Computed values

With HSE06, we obtain for GeHf₃O₈ (C2) (+3.38% shear strain between [001] and [010]) (remark: doubtful: it includes the strain energy of another functional's geometry) a strain energy of 2.162 meV per atom.
Calculations on barium indium tantalate (P4/mmm) with PBE yield a density of 7.416 g cm⁻³, a ⟨dNN⟩ of 2.204 angstrom, a lattice parameter a of 4.170 angstrom, a c-axis lattice parameter of 8.582 angstrom and a mean bond length between the Ta site and its 2 nearest neighbours of 1.953 angstrom.
Calculations on Na₃LiNb₄O₁₂ (C2) (+0.75% biaxial strain in the (001) plane) with PBEsol yield a strain energy of 1.138 meV per atom and a half-trace of the in-plane stress tensor (compression negative) of 1.806 GPa.
Calculations on GeSi₉ (I4̄m2) with PET-OMAD-S (machine-learned potential) yield a volume per atom of 20.3 Å^3/atom.
Calculations on CaCu₂ZrSn₂ (R3m) (on the lattice of CaAu2ZrSn2) with PBE yield a density of states within about 0.2 eV of the Fermi energy of 0.237 states/eV per atom.
Calculations on RbOs2O6 (Fd-3m) (+1.5% uniaxial strain along [001]) with PBE yield a density of states within about 0.4 eV of the Fermi energy of 0.608 states/eV per atom.
With PBE, we obtain for SrMnPb2 (I4/mmm) (on the lattice of SrMnSn2) a density of states within about 0.2 eV of the Fermi energy of 0.807 states/eV per atom, a DOS spin polarization near EF of -20.40 % and a largest atomic spin magnetic moment of 3.619 μB.
With PBEsol, we obtain for Zn₂Bi (P6/mmm) (remark: doubtful) a density of states within about 0.2 eV of the Fermi energy of 0.365 states/eV per atom.
With PET-OMAD-S (machine-learned potential), we obtain for MoCrO₆ (Amm2) (+3.6% biaxial strain in the (001) plane) a volume per atom of 14.2 Å^3/atom.
With GLLB-SC, we obtain for InAl₅Sb₆ (P31m) (+1.2% biaxial strain in the (10-10) plane) (remark: doubtful) an electron band mass of 0.31 m_0.
Calculations on Dy2MnP2 (Cmcm) with PBE yield a lattice parameter a of 4.053 angstrom, a cell parameter along the b axis of 7.031 angstrom and a c-axis lattice parameter of 13.89 angstrom.
With PBEsol, we obtain for Li2VFeS4 (C2/m) a formation enthalpy of -0.96 eV atom⁻¹.
Calculations on ScGe2SbS5 (P3m1) with LDA yield a C13 of 30.25 GPa, a C33 of 86.02 GPa, a C44 of 34.22 GPa and a Voigt-Reuss-Hill Poisson ratio ν_VRH of 0.238.
With revTPSS, we obtain for zinc blende SiGe (F4̄3m) a volume per atom of 21.5 Å^3/atom.
With LDA, we obtain for NiAl₂ (I4/mmm) (+0.5% biaxial strain in the (001) plane) a computed bandgap energy of 0.00 eV.
With r²SCAN+rVV10, we obtain for Fe₆SnPb₂Si₃ (P3m1) a total magnetic moment per atom of 1.00 μ_B/atom.
With r2SCAN, we obtain for RuW₂NbO₈ (Cmmm) (at 12 GPa) (remark: doubtful) a density of states within about 0.4 eV of the Fermi energy of 0.300 states/eV per atom.
With PBEsol, we obtain for Bi₂RuAlO₆ (P4/mmm) a formation enthalpy of -1.42 eV atom⁻¹.
With PBEsol, we obtain for Fe₂TeSe (P6̄m2) (at 3 GPa) a total magnetic moment per atom of 0.71 μ_B/atom.
Calculations on NaNbN₂ (R3̄m) (+1% biaxial strain in the (0001) plane) with r2SCAN yield a strain energy of 3.483 meV per atom and a half-trace of the in-plane stress tensor (compression negative) of 4.801 GPa.
With LDA, we obtain for fluorite-type nickel disilicide (+2.4% biaxial strain in the (001) plane) a computed bandgap energy of 0.00 eV.
With PBE+D3(BJ), we obtain for WVS₂Se₂ (P6̄m2) (on the lattice of WMoS2Se2) a computed bandgap energy of 0.00 eV.
With PBEsol, we obtain for TaCoAl₁₀ (R3̄) (-1.6% biaxial strain in the (0001) plane) a lattice parameter a of 4.831 angstrom, a c-axis lattice parameter of 26.37 angstrom, a density of 4.764 g cm⁻³, a ⟨dNN⟩ of 2.678 angstrom, a shortest Ta nearest-neighbour distance of 2.770 angstrom and a first-shell Ta bond distance (max.) of 2.789 angstrom.
Calculations on a sheet of HfZrSe2Te2 (+1.2% biaxial strain in its plane) with PBE yield a strain energy of 2.358 meV per atom and an average in-plane stress (tensile positive) of 0.694 N/m.